With PBEsol, we obtain for the (1 1 0) surface plane of orthorhombic NiPtFe2 (Pmmm) (8.5 Å thick film) an E_surf of 2.23 J/m². With LAK, we obtain for niobium on a lattice site (Nb(W)) in bcc W (x_Nb = 12.5%) an average DOS within approximately ±0.4 eV of the Fermi level of 0.348 states/eV per atom. Calculations on an isolated sheet of Hf3SeS5 with optB86b-vdW yield an IP of 6.90 eV. With PBEsol, we obtain for the (0 0 1) surface plane of epsilon-Ti2N (7.5 Å thick film) a WF of 3.20 eV.